DFT results

Cs₂AgIrCl₆(110) slab in Fm3̄m, cubic, d_slab = 7.1 Å by sX-LDA → ionization energy 6.82 eV
CaAg2GeS4 in I222, (100) surface, 10.2 Å film by rev-vdW-DF2 → ionization energy 5.69 eV
BiSeI in P2₁/m, monoclinic, two-dimensional (2D) nanosheet, 1L nanosheet by PBEsol+D3(BJ) → ionization energy 6.05 eV; vs measured: BiSeI (Pnma): ionisation energy = 6.3 eV (approximate; BiOI contamination observed on sample surface)
BiSb₃SeTe₅, V_Te× (site 2 of 5) in a sheet, cell size N_atoms = 20 by DFT-PBEsol (remark: doubtful) → ionization energy 4.49 eV
SrSeO₃(100) slab in P2₁/m, monoclinic, d_slab = 16.9 Å by TASK → ionization energy 5.13 eV
PbCdOCl₂(010) slab in P2₁/c, monoclinic, d_slab = 12.1 Å by DFT-PBEsol → ionization energy 6.94 eV
LiSn₃BiTe₅, slab cut parallel to the (112̄0) plane, ca. 9 Å thick, in the ordered crystal's own setting, outermost Sn sites occupied by Ge by DFT (r2SCAN) → ionization energy 4.69 eV
LaH2I in R-3m, sheet, 2 layers by r²SCAN+rVV10 → ionization energy 6.33 eV
Sr₂Sb₂Te(101) slab in I4/mmm, tetragonal, d_slab = 8.3 Å by DFT-PBEsol → ionization energy 2.68 eV
CaHSBr in P63mc, (11-20) surface, 10.8 Å film by TASK → ionization energy 6.49 eV
BeZn₂SSe₂(100) slab in Imm2, orthorhombic, d_slab = 3.8 Å by HLE17 → ionization energy 7.34 eV
ordered Hf₀.₅Zr₀.₅O₂(110) slab in I4₁/amd, tetragonal, d_slab = 7.1 Å by DFT-PBEsol → ionization energy 5.26 eV